Calculated properties

| compound | symmetry | theory | result |
|---|---|---|---|
| Hf(Se$_2$O$_5$)(SeO$_4$) | Cc, no. 9 | DFT-r2SCAN | electron effective mass for density of states calculations 8.1 m_e; conduction band effective density of states N$_c$ at room temperature 5.8e+20 cm⁻³; gap to the next-higher conduction band 0.00 eV; hole mass 6.4 m_e; m*$_{DOS}$,h 12 m_e; hole effective density of states (Nv) at room temperature 1.1e+21 cm⁻³ |
| Cs$_2$PtF$_5$ | P4/mmm, no. 123 | DFT-r2SCAN | m$_e$* 0.47 m_e |
| NbFe$_2$Pd$_6$ | C2/m, no. 12 | r2SCAN + SOC | MCA constant 0.43 MJ/m³; E$_{MAE}$ 0.18 meV per magnetic atom; anisotropy field B$_a$ 1.8 T; dimensionless magnetic hardness (κ) 1.20; BH_max limit 76 kJ/m³; spin part of the magnetisation 0.62 T |
| Ca$_2$MgSe$_3$ | Immm, no. 71 | DFT-r2SCAN | cell volume per atom 24.3 Å³ per atom |